First-principles data

1. a-In–Ga–Zn–O with cation ratio In:Ga:Zn = 2:1:1, O atom (bonded to 4 In; 3.11 Å from the defect) at an O vacancy (charge 0; the missing O was bonded to 3 In and 1 Zn; nearest metals Zn at 1.5 Å, In at 2.1 Å, In at 2.1 Å, In at 2.6 Å and In at 3.5 Å): LAK on r2SCAN geometries (remark: such values missed their lab check; a learned potential made the glass; it may ionize in a larger cell; the sign means little, as η is near 1) quadrupole coupling C_Q of ¹⁷O -2.23 MHz
2. hexagonal La2O3, complex of the O self-interstitial and a Hf-on-La substitution, charge 0, spin 1/2, about Cs symmetry, nucleus: La with 7 O at 2.37 to 2.72 Å, 2.42 Å from the atom with the most spin: HSE06 (remark: this charge is never the stable one; the isotropic part lacks core polarization) isotropic ¹³⁹La hyperfine coupling a 62.5 MHz, axial ¹³⁹La hyperfine coupling b (A∥ = a + 2b) 21.2 MHz
3. a-In–Ga–Zn–O with cation ratio In:Ga:Zn = 1:3:6, O atom (bonded to 2 In and 2 Zn; 3.31 Å from the defect) at an O vacancy (charge +2; the missing O was bonded to 2 Ga and 1 Zn; nearest metals Ga at 1.8 Å, Zn at 1.9 Å, Ga at 2.7 Å, In at 3.1 Å and Zn at 3.1 Å): LAK on r2SCAN geometries (remark: such values missed their lab check; a learned potential made the glass) quadrupole coupling C_Q of ¹⁷O 3.29 MHz
4. OsAl in Pm-3m, Mo migration by the vacancy mechanism, on Al's site, paired with a vacancy of Al: r2SCAN (remark: this method missed its lab check) activation energy of diffusion at a fixed vacancy concentration 5.15 eV
5. a-In–Ga–Zn–O with cation ratio In:Ga:Zn = 5:1:3, In atom (with a share of the trapped electrons; neighbours O at 2.08, 2.12, 2.17 and 2.59 Å; nearest metal In at 3.03 Å; 1.7 Å from the defect) at an O vacancy (charge 0; the missing O was bonded to 2 In, 1 Ga and 1 Zn; nearest metals In at 1.7 Å, In at 1.9 Å, Zn at 2.6 Å, Ga at 3.2 Å and Ga at 3.3 Å): LAK on r2SCAN geometries (remark: such values missed their lab check, which had only other elements; a learned potential made the glass) quadrupole coupling C_Q of ¹¹⁵In 159 MHz, field-gradient asymmetry η 0.27
6. bare (110) facet of InAs, band of the In-Cl stretch of Cl bonded to In (one mode per cell) at the reacting site after the step MoO2Cl2 → MoO2Cl* + Cl*, supercell cross-section 1.6 nm²: r2SCAN+rVV10 (remark: not checked against measurements; the product may have lower forms) infrared intensity (per cell, field normal to the surface) 6.1 km/mol
7. dissociation of adsorbed CH3CH2I into CH2CH2I* and H* on Ir(111) bearing 1.9 hexafluoroacetylacetonate per nm², 1.61 nm² cell, hfac: hexafluoroacetylacetonate: harmonic transition-state theory on RPBE//rev-vdW-DF2 log10 of the backward rate constant in s⁻¹ (300 °C, per site at unit coverages) 7.3
8. cubic O3Y2, Sb-on-Y substitution, 6-coordinate Y site, mean Y–O bond length 2.28 Å, spin-only moments 0 μB (charge 0) and 1 μB (charge -1), charge 0 in a higher-lying local minimum: HSE06 (remark: one charge is never the lowest (negative U); the carrier changes its orbital on the way; one vibration describes it poorly; the host also self-traps holes; from an extrapolated curve; such barriers missed their lab check, and real ones can be far lower) Marcus capture barrier (hole capture at charge -1) 0.84 eV
9. adsorbed AlCl on the Al-terminated ZrAl3(110) slab in the D0₂₃ structure: detailed balance with unit sticking on optB88-vdW//rev-vdW-DF2 (remark: the same calculation in rev-vdW-DF2 missed its lab check on binding energies; some starts fell apart, so it may be short-lived) log10 of the desorption rate constant in s⁻¹ (200 °C) -2.5, log10 of the desorption rate constant in s⁻¹ (300 °C) 0.6, log10 of the desorption rate constant in s⁻¹ (400 °C) 2.8
10. Ga2O3 (amorphous), Ga atom (bonded to 5 O at 1.84 to 2.04 Å), no defects, quench #8: r2SCAN (remark: such values missed their lab check; a learned potential made the glass) quadrupole coupling C_Q of ⁷¹Ga 22.9 MHz, field-gradient asymmetry η 0.81
11. β-Ga2O3 (C2/m) with Pb on 8.33% of the Ga sites (3.2×10²¹ cm⁻³), periodic array of neutral dopants, site beside 6 O, at the undoped r2SCAN lattice, site symmetry m, no spin-orbit coupling: LAK on r2SCAN geometries (remark: not checked against measurements; its carriers are neither clearly free nor bound) calculated mean energy of the majority-spin impurity band in the gap (above the valence band edge) 2.26 eV, calculated bottom of the majority-spin impurity band in the gap (above the valence band edge) 1.65 eV, calculated top of the majority-spin impurity band in the gap (above the valence band edge) 2.45 eV, filling of the majority-spin impurity band in the gap 98 %, share on Pb of the majority-spin impurity band in the gap 38 %, share on Pb's neighbors of the majority-spin impurity band in the gap 50 %
12. pristine (10-10) face of AlN, ordered monolayer of the carboxylic acid C7H5F9O2 (R-COOH → RCOO* + H*, R = 1H,1H,2H,2H-perfluorohexyl, H* on a surface anion), Γ = 2.59 molecules nm⁻², 2/cell: rev-vdW-DF2 number of gauche bonds in the tails 0 per cell, mean number of bonds to the surface 2 per molecule, mean bond length from the molecule's O to the surface's Al 1.88 Å
13. GaN in P63mc, Sn on Ga's site at the threading edge (a-type) dislocation, Burgers vector 1/3⟨11-20⟩, line along [0001], glide plane (1-100), core structure: 8 ring, one defect per 10.4 Å of line: HSE06 on r2SCAN geometries (remark: the same calculation in r2SCAN missed its lab check in Si; the clean core has a lower form, which was corrected for) binding energy to the dislocation (positive if they attract, charge +1) 1.16 eV
14. transition state of the gas-phase abstraction Ir(EtCp)(CO)2 + Cl → Ir(cyclo[C(CH2CH2)CHCHCHCH])(CO)2 + HCl, doublet pathway: ωB97X-D3(BJ) magnitude of the imaginary frequency 890 cm-1, total Hirshfeld charge on the first reactant's atoms 0.19 e, net spin population on the first reactant's atoms 0.66
15. β-Si3N4(0001) with 6.0 NH2 and 6.0 NH per nm², band of the antisymmetric N-H stretch of weakly hydrogen-bonded NH2 bonded to Si (the lower in wavenumber of 2 such; 2 modes per cell) at the reacting site after the step N-H* + HfI4 → N-HfI3* + HI, 1.5 nm² cell: PBEsol (remark: not checked against measurements; the product may have lower forms; rough, from few k-points) infrared intensity (per cell, summed over both in-plane directions) 160 km/mol
16. clean GaAs(110), reaction Sb(CH3)3(g) → Sb(CH3)2* + CH3* (dissociative adsorption; Sb(CH3)2 goes to the As atom and CH3 to the Ga atom) at two top atoms that face each other across a trough (bare Ga and bare As), 1.35 nm² cell: r2SCAN+rVV10 (remark: this method missed its lab check on barriers; a higher saddle may lie on the way) activation barrier (from the adsorbed state) 1.48 eV, transition-state energy (relative to the separated reactants) 0.34 eV, reverse barrier 1.08 eV
17. zinc-blende GaP in F-43m, Ir on Ga's site, net spin 0 μB at charge +2 and 1 μB at charge +1: r2SCAN (remark: such energies were too low in their lab check) vertical emission energy if radiative (electron capture at charge +2) 1.60 eV, vertical photoionization energy (hole release from charge +2) 0.25 eV
18. nitrogen vacancy near the Si3N4/GaN(1-100) interface, 3.4 Å into the GaN from interface 2, site bonded to 4 Ga: r2SCAN (remark: one site in one model; one charge is only metastable; the same calculation in HSE06 missed its lab check) transition level above valence band of GaN (0/-1) 2.39 eV
19. isolated Mo adatom on Pd(111) at an A step (square microfacet): transition-state theory on RPBE with PBEsol's prefactor (remark: the same calculation in r2SCAN+rVV10 missed its lab check on barriers; the adatom is metastable, as it's lower once it enters or rearranges the surface; functionals disagree on its spin; the slab's magnetism may be an artefact; the prefactor is assumed, and may be tenfold off) rate per path of descending the step by exchange (25 °C) 6e+07 s⁻¹, rate per path of descending the step by exchange (100 °C) 5.7e+08 s⁻¹, rate per path of descending the step by exchange (250 °C) 7.4e+09 s⁻¹, rate per path of descending the step by exchange (400 °C) 3.1e+10 s⁻¹
20. amorphous SiO2 with 4.1 OH/nm², reaction O-H* + O-AlBr2* → (O)2AlBr* + HBr (later ligand exchange; following O-H* + AlBr3 → O-AlBr2* + HBr; the grafted Al is bonded to one O and one OH of the surface), periodic surface cell, 1.45 nm²: transition-state theory on r2SCAN+rVV10 (remark: this method missed its lab check on barriers; one patch of a glass that a learned potential made; the products lie above the transition state) log10 of the rate constant of crossing the barrier in s⁻¹ (100 °C) -3.9, log10 of the rate constant of crossing the barrier in s⁻¹ (200 °C) -0.2, log10 of the rate constant of crossing the barrier in s⁻¹ (300 °C) 2.2, log10 of the rate constant of crossing the barrier in s⁻¹ (400 °C) 3.9
21. MgO in No. 225, Ga-on-Mg substitution, charge 0, spin 1/2, about Oh symmetry, nucleus: Mg with 6 O at 2.10 Å, 5.95 Å from the atom with the most spin, mean of 12 alike: r2SCAN on HSE06 geometries (remark: this charge is never the stable one) quadrupole coupling eQVzz/h of ²⁵Mg -0.16 MHz, net spin on the atom (in its Voronoi cell) 0.001 electrons
22. beta-CSi, complex of a B-on-Si substitution and an Al-on-Si substitution, 3C polytype, charge -1, Cs symmetry, atom: the defect's B, with 4 C as neighbours: r2SCAN single-atom (Einstein) wavenumber (stiffest axis, with all other atoms held) 639 cm-1, single-atom (Einstein) wavenumber (middle axis, with all other atoms held) 622 cm-1, single-atom (Einstein) wavenumber (softest axis, with all other atoms held) 414 cm-1
23. monoclinic HfO2 in P21/c, Nb on Hf's site next to S on O's site, in its lowest form at each charge: HSE06 (remark: not checked against measurements) relaxation volume (charge -1, Fermi level at the valence band top) 4.8 Å³, relaxation volume (charge -1, Fermi level at the conduction band bottom) 4.8 Å³
24. unpassivated IrO2(110) surface, etch step *OH + *OH → *O + H2O(g) (H2O forming from OH and a neighbouring OH; once the site has reacted with 2 HCl), 1.20 nm^2 surface supercell: r2SCAN+rVV10 (remark: not checked against measurements; its electronic state is in doubt; the initial surface may have a lower form) reaction energy (to the adsorbed products, before desorption) 1.47 eV
25. N_O near the a-HfO2/a-InGaZn4O7 interface, distance to interface 2 = 1.9 Å, in a-InGaZn4O7, nearest neighbors 1 × Ga, 1 × In, 2 × Zn: HSE06 (remark: one site in one model; a metastable level; the glass itself may hold the carrier; a nearby site is lower; a lower state of another sort isn't counted; includes a wider rearrangement of the stack; not converged with the cell's size; this method missed its lab check) transition level above valence band of amorphous HfO2 (+4/+3) 1.86 eV, transition level below conduction band of amorphous HfO2 (+4/+3) 3.69 eV
26. H-terminated Si(110) (apart from the reaction site), band of the antisymmetric deformation of CH3 bonded to Si (2 modes per cell) at the reacting site after the step SiH3CH3(g) → SiH3* + CH3* (at two bonded surface atoms (bare Si and bare Si)), supercell cross-section 1.3 nm²: r2SCAN+rVV10 (remark: the product may have lower forms) harmonic wavenumber (intensity-weighted mean) 1432 cm-1, harmonic wavenumber with D in place of H 1034 cm-1
27. Si2Cl6(ads) → SiCl2SiCl3(ads) + Cl(ads) on Si-terminated NbSi2(10-12), N(CH3)2-precovered at 3.3 nm⁻², cell cross-section 1.53 nm^2: RPBE//rev-vdW-DF2 (remark: the layer rearranges into a higher form than its reference, and a lower one may exist; the search may have missed a lower arrangement of the layer; getting through the layer probably has a higher barrier) energy of the transition state relative to the gas-phase reactant 1.74 eV
28. non-crystalline In-Ga oxide of metal composition In:Ga = 1:5, O atom (bonded to 3 Ga; 2.36 Å from the defect) at an O vacancy (charge 0; the missing O was bonded to 4 Ga; nearest metals Ga at 1.5 Å, Ga at 2.0 Å, Ga at 2.3 Å, Ga at 2.4 Å and Ga at 3.3 Å): LAK on r2SCAN geometries (remark: such values missed their lab check; a learned potential made the glass) quadrupole coupling C_Q of ¹⁷O 5.78 MHz
29. bare monoclinic ZrO2(-111), surface O atom (bonded to 2 Zr, and to Zn of the adsorbate; level with the adsorbate-free surface's top heavy atom) beside intact adsorbed ZnEt2, coverage 0.75 per nm²: HSE06 ΔSCF on r2SCAN+rVV10 geometries (remark: its lab check passed, but had no case like this) core-level O 1s binding energy (from the vacuum level of the adsorbate-free surface, calibrated to one measured line) 534.39 eV, core-level O 1s binding-energy shift (relative to the substrate's own line) -0.79 eV
30. hydroxylated α-Al2O3(0001), with 15.3 bridging OH per nm², Cl atom (in BCl; bonded to B) of the adsorbed product of the step O-H* + O-BCl2* → (O)2BCl* + HCl (earlier: BCl3 binds at O-H and loses Cl as HCl), coverage 0.73 per nm²: r2SCAN ΔSCF on r2SCAN+rVV10 geometries (remark: not checked against measurements; the product may have lower forms) core-level Cl 2p3/2 binding-energy shift (relative to Cl bonded to B in gaseous BCl3) -4.37 eV, initial-state part of the Cl 2p3/2 shift (relative to Cl bonded to B in gaseous BCl3) -3.20 eV, final-state (screening) part of the Cl 2p3/2 shift (relative to Cl bonded to B in gaseous BCl3) -1.17 eV
31. gaseous MgH(OiPr), name: hydrido(isopropoxo)magnesium: G0W0@ωB97X-D3(BJ)//ωB97X-D3(BJ) binding energy of occupied level 1 (counted from the highest, with levels of like energy grouped) 9.7 eV
32. ZnO:Ge (P6₃mc) with [Ge] = 8.8×10²⁰ cm⁻³ (2.08% of Zn sites), neutral dopant in a 3m configuration, repeated periodically, cell clamped at the dopant-free r2SCAN lattice, SO coupling ignored: r2SCAN (remark: not checked against measurements) dopant scattering potential for electrons (rms matrix element times cell volume, between states 0.60 Å⁻¹ apart and 1.05 eV from the band edge) 100 eV Å³